[PBEsol+SOC] Ca2Rh3Pt (R-3m, rhombohedral), at p = 2.5 GPa: average DOS within approximately ±0.2 eV of the Fermi level = 0.821 states/eV per atom